Calculated properties

| formula | space group | system | functional | remark | defect formation energy [eV] |
|---|---|---|---|---|---|
| Nb2W3Mo2 | R-3m | neutral Mo-on-Nb antisite, 28-atom cell, from the pure elements | hybrid DFT (HSE06) | doubtful: it includes the strain energy of another functional's geometry | 0.3 |